Calculated properties

S1 Si1 Y2 in P4/mmm / PET-OMAD-S (machine-learned potential) (remark: without LO-TO splitting) / highest Γ-point phonon frequency 304 cm^-1
Mg2SSe in P-4m2 / SevenNet-0 (machine-learned potential) / volume per atom 25.0 Å^3/atom
ordered In0.5Ga0.5VO4 in C2/m / DFT-HSE06 / theoretical energy band gap 4.87 eV
Ni1 Pt2 Zn1 in Cmmm / DFT-HSE06 (remark: without LO-TO splitting) / highest Γ-point phonon frequency 245 cm^-1
Te1 Ti2 in P63/mmc / optB88-vdW / E_f -0.25 eV atom⁻¹
fluorite-type BaF2 / HSE06+BSE / BSE refractive index at 589 nm 1.601; vs experimental value: refractive index 1.46 (at 588 nm)
ordered Cd0.5Hg0.5Te in R3m / Stillinger-Weber (force field) / volume per atom 33.8 Å^3/atom
Ti2TaNb3 in Cmmm / vdW-DF-C09 / E_f 0.04 eV atom⁻¹
Cr2 La2 O3 Se2 in I4/mmm, at the lattice parameters of La2Cr2O3S2 / LAK / average DOS within approximately ±0.2 eV of the Fermi level 0.219 states/eV per atom / spin polarization around the Fermi energy 98.17 % / maximum spin magnetic moment on a single atom 3.680 μB
ordered Hf0.5Ti0.5Fe2 in F-43m / AM05 (remark: doubtful) / theoretical energy band gap 0.00 eV
Zn2Zr3O8 in C2/m / DFT-r2SCAN / conduction-band effective mass 0.76 m_e
Al3 B2 N2 P3 in R3m / r2SCAN+SOC / average DOS within approximately ±0.2 eV of the Fermi level 0.091 states/eV per atom
Cs4TlBr5 in I4 / DFT-PBEsol / elastic stiffness c33 26.33 GPa / elastic stiffness c44 2.86 GPa / ν_H 0.308 / longitudinal acoustic velocity (polycrystalline average) 2.175 km/s / speed of sound (shear waves, polycrystal) 1.146 km/s / Debye temperature (elastic) 107.8 K
Hf1 O8 Sr1 V2 in C2/m / AM05 (remark: doubtful: it includes the strain energy of another functional's geometry) / E_f -2.84 eV atom⁻¹
Hg4ZnSe2Te3 in R3m, -3% biaxial strain in the (11-20) plane, other dimensions held / PET-OMat-S+D3(BJ) (machine-learned potential) (remark: without LO-TO splitting) / highest Γ-point phonon frequency 191 cm^-1
Ta2CrIr in P4/mmm / BLYP / average DOS within approximately ±0.2 eV of the Fermi level 0.744 states/eV per atom / average Fermi velocity 3.670 10⁵ m/s